Simulation summary

a-HfO2 with a surface OH coverage of 6.7 per nm², reaction C2H5* + H2O → C2H6O + H* at a full inhibitor layer of iodoethane (bound by EtI → C2H5* + I*; 1.7 per nm²), 1.19 nm² cell by ωB97M-V//r2SCAN+rVV10 (remark: r2SCAN+rVV10 missed its lab check on layers' densities and losses; one patch of a glass that a learned potential made) => energy barrier with respect to the adsorbed state 2.08 eV, transition-state energy relative to the separated reactants 1.28 eV, ΔE_rxn (separated reactants → adsorbed products) -0.81 eV